Computed values

- Cs3BiSbBr9 in No. 156, +3.38% [11-20]/[1-100] shear strain: PET-MAD-S 1.6 (machine-learned potential) E(ε) − E(0) 0.737 meV/atom, shear stress σ_s 0.177 GPa
- Sb2STe2, atomically thin sheet, +0.75% in-plane biaxial strain: SevenNet-l3i5 (machine-learned potential) E(ε) − E(0) 0.638 meV/atom, avg. in-plane σ_2D (tension > 0) 0.452 N/m
- cadmium zinc tin oxide (CdZnSn2O6) in No. 146, ε_biax = +1% in the (0001) plane, all other strains zero: SevenNet-0 (machine-learned potential) E(ε) − E(0) 2.820 meV/atom, average of the two in-plane principal stresses (tension taken as positive) 3.477 GPa
- HfSnO4 in Cmmm, +2.4% biaxial strain in the (001) plane: PBEsol E(ε) − E(0) 14.07 meV/atom, average of the two in-plane principal stresses (tension taken as positive) 7.684 GPa
- indium gallium aluminum antimonide (InGaAlSb3) in No. 156, uniaxial [1-100] strain of +1%: PET-MAD-S 1.6+D3(BJ) (machine-learned potential) E(ε) − E(0) 0.537 meV/atom, applied uniaxial stress (σ > 0 for tension) 0.612 GPa
- In5Te3S2 in No. 139, uniaxial [100] strain of -3%: PET-MAD-S 1.6 (machine-learned potential) E(ε) − E(0) 4.320 meV/atom, applied uniaxial stress (σ > 0 for tension) -1.671 GPa
- aluminum gallium oxide (AlGa3O6) in No. 8, +0.75% biaxial strain parallel to (001): PET-MAD-S 1.6+D3(BJ) (machine-learned potential) E(ε) − E(0) 1.380 meV/atom, average of the two in-plane principal stresses (tension taken as positive) 2.863 GPa
- potassium tantalum niobium oxide (K2TaNbO6) in No. 123, +1% biaxial strain parallel to (110): PET-MAD-S 1.6 (machine-learned potential) E(ε) − E(0) 2.705 meV/atom, average of the two in-plane principal stresses (tension taken as positive) 3.355 GPa
- Al2SeS in R3m, +1.2% biaxial strain in the (0001) plane: PET-OMAD-S+D3(BJ) (machine-learned potential) E(ε) − E(0) 2.298 meV/atom, average of the two in-plane principal stresses (tension taken as positive) 1.359 GPa
- HfSiO4 in Cmmm, +2.4% biaxial strain in the (100) plane: PBE E(ε) − E(0) 16.65 meV/atom, average of the two in-plane principal stresses (tension taken as positive) 10.58 GPa
- rutile VO2, +2.4% biaxial strain parallel to (110): PBEsol (remark: doubtful) E(ε) − E(0) 19.99 meV/atom
- cadmium mercury telluride (CdHgTe2) in No. 26, uniaxial [100] strain of +3.6%: AM05 E(ε) − E(0) 5.134 meV/atom, applied uniaxial stress (σ > 0 for tension) 1.292 GPa